{"compound": "Si(100)-(2×1) with 0.5 ML NH2 and 0.5 ML H (one of each on every dimer, NH2 all on one side of the row)", "system": "cell's unreacted Si-H bonds (1, held in place) around the step N-H* + HfCl4 → N-HfCl3* + HCl, cell area 1.2 nm²", "method": "PBEsol Born charges", "remark": "not checked against measurements; the product may have lower forms; rough, from few k-points", "total infrared stretching intensity after the reaction step, polarised perpendicular to the surface [km/mol]": 7}
{"compound": "(101) surface of α-cristobalite SiO2 with 4.9 Q³ silanols/nm²", "system": "cell's unreacted O-H bonds (4, held in place) around the step Hf-O-H* + SiCl4 → Hf-O-SiCl3* + HCl (earlier: HfCl4 binds at O-H and loses Cl as HCl, then H2O replaces the grafted group's Cl with OH, releasing HCl (three times)), cell area 1.6 nm²", "method": "PBEsol Born charges", "remark": "not checked against measurements; rough, from few k-points", "combined infrared band strength of their stretches prior to the step, for polarisation normal to the surface [km/mol]": 33}